DFT results

formula	symmetry	system	theory	remark	result
amorphous In-Ga-Zn-O (In:Ga:Zn = 2:1:3)	-	O atom (bonded to 1 In, 1 Ga and 1 Zn; 3.20 Å from the defect) at interstitial H (charge -1; as H on metal; nearest metals Ga at 1.6 Å, In at 1.9 Å, Zn at 2.7 Å, Zn at 3.0 Å and Ga at 3.2 Å)	LAK on r2SCAN geometries	such values missed their lab check; a learned potential made the glass; usually not the lowest form at this charge	¹⁷O quadrupole coupling constant (C_Q) 4.28 MHz
Co_n (n = 3) on an α-cristobalite SiO2(101) slab with 4.9 surface Si-H bonds per nm²	-	lowest form found, unreacted with the surface	rev-vdW-DF2	the same calculation in r2SCAN+rVV10 missed its lab check; rests on an intact structure that is metastable against reacting with the surface; a cluster reacted with the surface in this method; the flat form may be barely stable, or a saddle; the heaped form may be barely stable, or a saddle	per-atom dissociation energy of the supported cluster into isolated adatoms 2.13 eV; adatom detachment energy (one atom, final state an isolated adatom) 3.30 eV; ΔE per atom relative to bulk metal 2.84 eV; energy released per atom on forming the adsorbed cluster from free gas-phase atoms (positive if exothermic) 2.33 eV
antipolar orthorhombic (Pbca) Hf0.5Zr0.5O2 with uncompensated vacancies on 3.12% of the O sites	-	clamped to the polar phase's (111) plane at +2% biaxial strain, in its own lowest orientation, one quasi-random Hf16Zr16O62 cell	HSE06 on r2SCAN+rVV10 geometries	not checked against measurements	ΔE_HOMO relative to the polar Pca2_1 film, aligned at the anions -0.08 eV; ΔE_CBM vs polar Pca21 film (anion alignment) 0.03 eV
reactant complex (RC) for AlH(CH3)2 + HN(CH3)2 → Al(N(CH3)2)(CH3)2 + H2 (protolysis, gas phase)	-	singlet	ωB97X-D3(BJ)	-	H–H distance (bond formed in the reaction) 2.81 Å; MBO(H–H) for the bond made in the reaction 0.00
alpha-Al2O3	R-3c	interstitial C, in the lowest form on its migration path	DFT-HSE06	depends on the cell's size; a rival form or path lies close; not checked against measurements	lowest diagonal component of the elastic dipole tensor in its principal axes, for charge state +4 and a Fermi level at the valence band edge (positive if it swells the crystal) 0.3 eV; intermediate principal value of the elastic dipole tensor (positive = expansive) for charge state +4, Fermi level at the VBM 0.3 eV; highest elastic dipole principal value for the defect with charge +4, Fermi level at the top of the valence band (expansion positive) 60.0 eV
monoclinic HfO2	-	Si–Ta defect pair (SiHf–TaHf), charge 0, spin 1/2, about C1 symmetry, nucleus: Ta with 7 O at 1.97 to 2.24 Å, part of the defect, 4.0 Å from the atom with the most spin	PBEsol on HSE06 geometries	transition-metal guests' couplings missed their lab check; the isotropic part lacks core polarization	tantalum-181 axial hyperfine constant (A∥ − a)/2 2.40 MHz
isolated slab with 6 metal-atom layers built from bulk antipolar Pbca ZrO2 in the (001) orientation	-	indexed on a 10.1 × 5.3 × 5.1 Å cell, bare, doped with 1 Ge for Zr per 53 Å² cell, dopants in the outermost cation layer	r2SCAN+rVV10	not checked against measurements	solution energy E_sol of Ge from rutile-type GeO2, with release of monoclinic ZrO2 0.021 eV per Ge; vacuum-level offset of the doped film minus that of the undoped film (dopant-side face relative to the opposite face) 0.29 eV
an extra Ti atom in amorphous Al3O3N	-	charge +1, Fermi level at mid-gap, mean over cells' lowest sites	r2SCAN+rVV10 on r2SCAN geometries	not checked against measurements; a learned potential made the glass; charge or spin leaves the guest in some cells	heat of solution relative to bulk Ti 0.54 eV; solution energy relative to a free Ti atom -4.33 eV